Compound & System & Functional & Remark & Result \\
\hline
TiSi$_{2}$(001) (Strukturbericht C54, clean surface) & Ta atom (in Cl4Ta; bonded to 4 Cl, and to 2 Si and 2 Ti of the surface) of reacted TaCl5 (split into Cl4Ta (on Si and Ti) and Cl (on Ti)), surface concentration Γ = 0.64 nm⁻² & r2SCAN+rVV10 & the thin slab distorts; the surface is metastable, as it has a lower form; other products may be lower & shortest bond length Ta-Cl 2.43 Å; longest bond length Ta-Cl 2.53 Å; shortest bond length Ta-Si (to the surface) 2.50 Å; longest bond length Ta-Si (to the surface) 2.51 Å; bond length Ta-Ti (to the surface) 3.08 Å; height above the adsorbate-free surface's top heavy atom 2.0 Å \\
W(110) (clean surface) & Ta atom (in Cl4Ta; bonded to 4 Cl, and to 4 W of the surface) of reacted TaCl5 (split into Cl4Ta (on W) and Cl (on W)), surface concentration Γ = 0.88 nm⁻² & r2SCAN+rVV10 & other products may be lower & shortest bond length Ta-Cl 2.30 Å; longest bond length Ta-Cl 2.46 Å; shortest bond length Ta-W (to the surface) 2.64 Å; longest bond length Ta-W (to the surface) 3.12 Å; height above the adsorbate-free surface's top heavy atom 2.3 Å \\
amorphous HfO$_{2}$ surface with OH at an areal density of 6.7 nm⁻² & Ta atom (bonded to 5 Cl, and to O of the surface) of intact adsorbed TaCl5, surface concentration Γ = 0.84 nm⁻² & r2SCAN+rVV10 & one small patch, and a learned potential made the glass; a bond of the surface opens & shortest bond length Ta-Cl 2.31 Å; longest bond length Ta-Cl 2.59 Å; bond length Ta-O (to the surface) 1.89 Å; height above the adsorbate-free surface's top heavy atom 1.8 Å \\
clean NiAl(110) & Ta atom (bonded to 5 Cl, and to Ni of the surface) of intact adsorbed TaCl5, surface concentration Γ = 1.08 nm⁻² & r2SCAN+rVV10 & - & shortest bond length Ta-Cl 2.37 Å; longest bond length Ta-Cl 2.44 Å; bond length Ta-Ni (to the surface) 2.41 Å; height above the adsorbate-free surface's top heavy atom 2.3 Å \\